Calculated properties

Formula	Space group	Functional	Result
PaSr2P3	C2/c, #15	r²SCAN+rVV10	lowest Γ-point optical vibrational wavenumber 84 cm⁻¹; highest phonon frequency at Γ with the non-analytical term correction 319 cm⁻¹; mean polar phonon frequency 145 cm⁻¹
chalcopyrite lithium indium telluride	-	r²SCAN+rVV10	lowest Γ-point optical vibrational wavenumber 43 cm⁻¹; highest phonon frequency at Γ with the non-analytical term correction 334 cm⁻¹